DFT results

- AlBAs2 (space group P-4m2): PBEsol+D3(BJ) theoretical minimum vertical band gap 0.354 eV
- K6O2Se (space group P-31m): MVS theoretical minimum vertical band gap 1.435 eV
- Cs2KLuCl6 (space group Fm-3m): RS-DDH theoretical minimum vertical band gap 8.362 eV
- ordered Ge0.5Si0.5C (space group R3m): HSE06 hybrid DFT theoretical minimum vertical band gap 2.951 eV
- NaSrAlH6 (space group F-43m), shear strain of +4.5% between the [001] and [110] directions: r2SCANh theoretical minimum vertical band gap 3.800 eV, ΔE vs. the undeformed cell 1.890 meV per atom, shearing stress (τ) 1.199 GPa
- GaAl5P5As (space group Cm), +1% biaxial strain in the (001) plane: HISS theoretical minimum vertical band gap 2.893 eV
- orthorhombic BaTiO3: DFT (PBEsol) theoretical minimum vertical band gap 2.508 eV [measured: BaTiO3 (tetragonal, P4mm): smallest direct gap 3.13 eV (single crystal, 298 K, from k^2 extrapolation, optical absorption edge)]
- Ga7PSb6 (space group I-4m2), cell parameters taken from Al7PSb6: SOGGA11 (remark: doubtful: the gap is so narrow that the bands may be crossed or inverted) theoretical minimum vertical band gap 0.068 eV
- 1T-SnSe2 (space group P-3m1), +1.5% uniaxial strain along [1-100]: HSE06+D3(BJ) theoretical minimum vertical band gap 1.768 eV [measured: unstrained SnSe2 (CdI2 type, P-3m1): smallest direct gap 1.62 eV (single crystal, 300 K, forbidden direct transitions, optical absorption edge)]
- ordered GaP0.6As0.4 (space group Cm), at a pressure of 2 GPa: HSE06 hybrid DFT theoretical minimum vertical band gap 2.423 eV [measured: GaP0.6As0.4 (alloy, F-43m): smallest direct gap 2.16 eV (polycrystal, 1e+17 carriers per cm³, 300 K, electroreflectance)]
- CsKLi2O2 (space group Cm), cell parameters taken from CsKIn2O2: DD-r2SCANH theoretical minimum vertical band gap 3.998 eV
- Li4AuCl3 (space group Pm-3m): PBEsol0 theoretical minimum vertical band gap 4.956 eV